DFT results

WF4(ads) → WF3(ads) + F(ads) on the W(110) surface | rev-vdW-DF2 (remark: this method missed its lab check) | forward barrier E_a,fwd, referenced to the adsorbed reactant: 0.67 eV | apparent activation barrier, referenced to the gas-phase reactant: -3.67 eV
reaction Ru(cyclo[C(CHCH3)CHCHCHCH])(dmpd)* → Ru(dmpd)* + cyclo[C(CHCH3)CHCHCHCH]* on Ru(0001), dmpd: 2,4-dimethylpentadienyl | RPBE//rev-vdW-DF2 (remark: the barrier may be far too high, as the path may not begin at the reactant's lowest pose) | forward barrier E_a,fwd, referenced to the adsorbed reactant: 0.28 eV
reaction Al(C2H5)3* → Al(C2H5)2* + C2H5* on Al/Ni-terminated NiAl(110) precovered with 2.1 CH2CHCH2 per nm², A = 0.94 nm² | r²SCAN+rVV10//rev-vdW-DF2 (remark: the same calculation in rev-vdW-DF2 missed its lab check on clean surfaces' barriers; only an estimate, as no saddle converged) | forward barrier E_a,fwd, referenced to the adsorbed reactant: 0.21 eV | apparent activation barrier, referenced to the gas-phase reactant: -0.97 eV | ΔΔE_TS (covered − clean, each vs. gas phase): 0.21 eV
the reaction CH2CCHCCH* → CH2CCHCC* + H* on Al/Rh-terminated RhAl(110) | RPBE//rev-vdW-DF2 | forward barrier E_a,fwd, referenced to the adsorbed reactant: 1.21 eV | apparent activation barrier, referenced to the gas-phase reactant: -0.67 eV
NH* dissociation to H* and N* on the Ir(211) surface | RPBE//rev-vdW-DF2 | forward barrier E_a,fwd, referenced to the adsorbed reactant: 1.27 eV
the reaction MoH* → Mo* + H* on Mo(111) | RPBE//rev-vdW-DF2 | forward barrier E_a,fwd, referenced to the adsorbed reactant: 0.27 eV
breakup of surface-bound SiH3N(CH3)2 into surface-bound SiH2N(CH3)2 and H fragments on (021)-oriented, Si-terminated C49 TiSi2 (crystal axes chosen so that a < c < b) | rev-vdW-DF2 (remark: this method missed its lab check; the surface itself rearranges) | forward barrier E_a,fwd, referenced to the adsorbed reactant: 0.08 eV | apparent activation barrier, referenced to the gas-phase reactant: -1.21 eV
reaction Rh(cyclo[CH2CH2CHCHCH2CHCHCH])(Cp)* → Rh(Cp)* + cyclo[CH2CH2CHCHCH2CHCHCH]* on Rh(111) | rev-vdW-DF2 (remark: this method missed its lab check; a bond is so stretched that an adsorbate may be little more than its pieces; close to its periodic image, so may depend on the cell's size; DFT didn't follow the whole path; the saddle is mainly another motion than the bond's breaking) | forward barrier E_a,fwd, referenced to the adsorbed reactant: 0.95 eV
dissociation of adsorbed CH3NHC into adsorbed CH2NHC and an adsorbed H atom on Ni-terminated δ-Ni2Si(100) (axes b < a < c) | rev-vdW-DF2 (remark: this method missed its lab check) | forward barrier E_a,fwd, referenced to the adsorbed reactant: 1.03 eV
the reaction CH3CH2CH3* → CH3CHCH3* + H* on Mo/Si-terminated tetragonal MoSi2(110) | rev-vdW-DF2 (remark: this method missed its lab check) | forward barrier E_a,fwd, referenced to the adsorbed reactant: 0.99 eV | apparent activation barrier, referenced to the gas-phase reactant: 0.50 eV
the reaction CH3C(CH2)(CH3)N* → CH3C(CH2)CH3* + N* on Al-terminated Al3Ta(110) | RPBE//rev-vdW-DF2 | forward barrier E_a,fwd, referenced to the adsorbed reactant: 0.60 eV
reaction Al(C2H5)2(EtCp)* → Al(C2H5)(EtCp)* + C2H5* on Al-terminated RuAl(100) | optB88-vdW//rev-vdW-DF2 (remark: the same calculation in rev-vdW-DF2 missed its lab check) | forward barrier E_a,fwd, referenced to the adsorbed reactant: 0.67 eV | apparent activation barrier, referenced to the gas-phase reactant: -1.17 eV
reaction Ti(N(CH3)2)4* → Ti(CH3NCH2)(N(CH3)2)3* + H* on Al-terminated γ-TiAl(110) | optB88-vdW//rev-vdW-DF2 (remark: the same calculation in rev-vdW-DF2 missed its lab check; DFT didn't follow the whole path) | forward barrier E_a,fwd, referenced to the adsorbed reactant: 1.28 eV | apparent activation barrier, referenced to the gas-phase reactant: -0.46 eV
CH3NH(ads) → CH2NH(ads) + H(ads) on the Co(0001) surface | r²SCAN+rVV10//rev-vdW-DF2 (remark: the same calculation in rev-vdW-DF2 missed its lab check) | forward barrier E_a,fwd, referenced to the adsorbed reactant: 0.59 eV
SiH2Cl2* dissociation to SiH2Cl* + Cl* over Si-terminated TiSi(210) (lattice constants b < c < a) | optB88-vdW//rev-vdW-DF2 (remark: the same calculation in rev-vdW-DF2 missed its lab check; it probably has a faster way to split) | forward barrier E_a,fwd, referenced to the adsorbed reactant: 0.16 eV | apparent activation barrier, referenced to the gas-phase reactant: -1.29 eV
CH3C(CH2)2NH2* dissociation to CH3C(CH)(CH2)NH2* and H* on the Mo/N termination of β-Mo2N(001) | rev-vdW-DF2 (remark: this method missed its lab check) | forward barrier E_a,fwd, referenced to the adsorbed reactant: 0.65 eV